DFT results

At the PBE level, a neutral N monovacancy (VN) (next to 1 Ga and 3 In) in ordered In₀.₅Ga₀.₅N (P3m1) (36-atom supercell) shows a calculated energy gap between occupied and unoccupied states of 0.000 eV. According to PBEsol, a (110) film of KCl (about 9 Å thick, with Cs for the outermost K) has an E_vac − E_CBM of 0.87 eV. At the MACE-MPA-0 (machine-learned potential) level, Ag on the Co site (AgCo) in half-Heusler MnCoSb (F4̄3m) (1-in-8 replacement) shows an energy of substitution of 1.09 eV. At the PBEsol level, chalcopyrite CdGeAs2 (I-42d) shows an a-axis lattice constant of 5.940 Å, a unit-cell parameter c of 11.33 Å, a ρ_calc of 5.564 g/cm3, an average nearest-neighbor distance of 2.494 Å and a shortest interatomic distance of 2.452 Å. Experiment gives it a = 5.942 Å (chalcopyrite, X-ray diffraction) and a density of 5.6 g/cm³ (chalcopyrite, pycnometric). At the PBE level, the (001) face of titanium monoselenide (TiSe) (Pnma) (9.3 Å thick layer) shows a D(E) averaged from about 0.2 eV below to about 0.2 eV above E_F of 1.404 states/eV per atom. According to SevenNet-0 (machine-learned potential), the (001) face of rock salt potassium iodide (14.0 Å thick layer) has a surface energy of 0.07 J m-2. In experiments on the (001) surface of KI (Fm-3m), the surface energy is 0.139 J/m² ((001) face, extrapolated to 0 K, cleavage or contact angle). According to LDA, the (001) face of W₂MoSi₆ (Immm) (19.4 Å thick layer) has a D(E) averaged from about 0.2 eV below to about 0.2 eV above E_F of 0.348 states/eV per atom. At the PBE level, a (0001) film of SrCd₂P₂ (about 15 Å thick, orientation given in the ordered crystal's axes, with magnesium in place of the outermost cadmium) shows an average nearest-neighbor distance of 2.726 Å, a geometric thickness (center to center of the outermost atoms) of 12.36 Å and a separation between a replacement atom and the closest atom in the rest of the thin film of 2.588 Å. According to SevenNet-l3i5 (machine-learned potential), ZrSnO4 (I41/a) has a mean atomic volume of 11.9 A^3/atom. At the PBEsol level, the (110) face of Sc₂YN₃ (I4/mmm) (4.6 Å thick layer) shows an E_vac − E_CBM of 2.69 eV. According to LDA, the (010) face of AuCuSn₂ (Pnnm) (3.6 Å thick layer) has an average nearest-neighbor distance of 2.603 Å, a slab thickness d between the centres of the outermost atoms of 1.806 Å and a shortest interatomic distance of 2.593 Å. According to r2SCAN, HfGe₂N₄ (Fd3̄m) has an electron effective mass of 0.74 m_0. At the PBE+D3(BJ) level, W8PS11Se4 (P3m1) shows a calculated largest spacing between adjacent energy levels near the Fermi level of 0.633 eV and a calculated energy gap between occupied and unoccupied states of 0.000 eV. According to PBEsol, La₂AgCuSe₄ (Pma2) has a formation energy per atom of -1.30 eV per atom. At the PBEsol level, the (010) surface of Ga3As2Sb (Imm2) (6.2 Å film) shows an average nearest-neighbor distance of 2.488 Å, a slab thickness d between the centres of the outermost atoms of 4.581 Å and a shortest interatomic distance of 2.456 Å. At the PET-OMat-S (machine-learned potential) level, Bi on the Si site (BiSi) in Ag₂SiTeO₆ (R3) (1-in-4 replacement) shows an energy of substitution of 5.45 eV.